Simulation summary

Na2Ta2Se3S (P3m1), +2% biaxial strain in the (0001) plane, other dimensions held / r²SCAN / calculated E_g 0.68 eV
Hf2Ge (I4/mcm), +3% uniaxial strain along [110] / vdW-DF3-opt1 / D(E) averaged from about 0.2 eV below to about 0.2 eV above E_F 0.420 states/eV per atom / axial stress under uniaxial loading (tensile positive) 5.914 GPa
CH6F6N3Sb (R-3m) / r²SCAN+D3(BJ) (remark: doubtful) / direction-averaged hole mass m_h (harmonic mean) 6.041 m_0
C6H4F4Br2N2 (P-1) / r²SCAN+D3(BJ)-ATM / volume 13.4 Å³ per atom
KInBiH (P3m1) / rev-vdW-DF2 / minimum optical phonon frequency ω_min at the Γ point (imaginary modes negative) 85.13 cm^-1
La3Cu3Sb4 (I-43d), at 2 GPa / PET-OMAD-S (machine-learned potential) / volume 22.7 Å³ per atom
Sc3Ag3VSe8 (R-3m) / HISS / D(E) averaged from about 0.4 eV below to about 0.4 eV above E_F 0.326 states/eV per atom / spin polarisation near the Fermi level 11.77 % / maximum local spin moment 1.973 Bohr magnetons
Al4P3Sb (P-4m2), at the lattice parameters of Al4As3Sb / GGA-PBEsol / calculated minimum direct band gap 0.902 eV
Ag5PO4F2 (Amm2), [100] axis strained uniaxially by -3% / r²SCAN / energy relative to the unstrained structure 3.268 meV/atom / axial stress under uniaxial loading (tensile positive) -2.606 GPa
In3Ga3PSb5 (Pmm2) / r²SCAN / crystal density 6.771 g/cm^3 / average nearest-neighbour interatomic distance 2.859 Å / a-axis lattice constant 5.554 Å / b-axis lattice constant 5.605 Å / unit-cell parameter c 9.402 Å / average nearest-neighbor distance at the 6-coordinate P site 2.866 Å
YPd2Al3 (P6/mmm) / GGA-PBEsol (remark: without LO-TO splitting) / maximum zone-center phonon frequency (no LO-TO splitting) 462 cm^-1
AgNa2VSe4 (I-42m) / N12-SX / calculated minimum direct band gap 1.442 eV
InTi4NiSe8 (F-43m) / r²SCAN (remark: doubtful) / magnetic moment 0.20 Bohr magnetons per atom
RuCo3NiAg3 (P1), P1 ordering, 53% unlike pairs / r²SCAN (remark: doubtful) / energy per atom referenced to the P1-ordered phase with 40% unlike pairs 7.757 meV/atom
LiCuS (Pnma) / GGA-PBEsol / crystal density 3.605 g/cm^3 / average nearest-neighbour interatomic distance 2.296 Å / a-axis lattice constant 7.416 Å / b-axis lattice constant 3.892 Å / unit-cell parameter c 6.545 Å / average nearest-neighbor distance at the 2-coordinate Li site 2.491 Å
Sc2Sn3N4 (P-3m1) / DFT-LDA / ΔH_f -0.84 eV atom⁻¹
Cd2Hg2Se3Te (P3m1) / PBE0 / calculated E_g 0.80 eV
Rb2TeO2F4 (I4/m), uniaxial strain ∥ [100]: -2.25%, transverse dimensions constant / evGW@r²SCAN / calculated minimum direct band gap 8.522 eV / median energy of optical excitations 18.86 eV
NaInTiF6 (P312) / GGA-PBEsol (remark: doubtful) / electron band mass 5.10 m_0
rhombohedral cadmium metastannate / GGA-PBEsol / volume 13.0 Å³ per atom
Cs2Li4ReO6 (P-3m1) / TASK / magnetic moment 0.08 Bohr magnetons per atom
BaLa2FeS5 (I4/mcm), AFM stacking of FM (101) layers / r²SCAN / maximum local spin moment 3.265 Bohr magnetons / E − E_FM (reference started ferromagnetic) 84.47 meV per Fe atom
Zr4NiPt3Ge4 (Pm) / GGA-PBEsol / ΔH_f -1.01 eV atom⁻¹
Pb3LaSe4 (Cmmm) / MACE-MPA-0 (machine-learned potential) (remark: doubtful: it relaxed to a cell whose proportions differ from the given one's by over 8%) / minimum optical phonon frequency ω_min at the Γ point (imaginary modes negative) 12.21 cm^-1